[r²SCAN] double perovskite La2NiPtO6, non-spin-polarized: calculated E_gap = 0.0 eV
[HSE] trigonal Ta4W5 [P-3m1]: calculated E_gap = 0.0 eV
[HSE] FeGa3 [P42/mnm], +1.5% uniaxial strain along [100]: calculated E_gap = 0.9 eV
[WC] Cd3HgSe2Te2 [Amm2]: calculated E_gap = 0.0 eV
[r²SCAN] monoclinic TaMnAu6 [C2/m]: calculated E_gap = 0.0 eV
[vdW-DF-cx] tetragonal PdIn2F5 [P4/mmm]: calculated E_gap = 0.0 eV
[PBEsol+DMFT] monoclinic SnMnS3 [P21/m]: calculated E_gap = 0.0 eV
[r²SCAN-L] orthorhombic Zr3Ga3Al2 [Pmmm]: calculated E_gap = 0.0 eV
[revTPSS] Nb2Au [I4/mcm]: calculated E_gap = 0.0 eV
[HSE12s+SOC] rhombohedral Ba4SbO6 [R-3c]: calculated E_gap = 0.0 eV
[evGW@r²SCAN] Mg4SSe2Te [Aem2]: calculated E_gap = 3.6 eV
[GW (G0W0 from HSE06)] orthorhombic PbSnMgTe3 [Imm2], (100) plane strained biaxially by +2%: calculated E_gap = 0.5 eV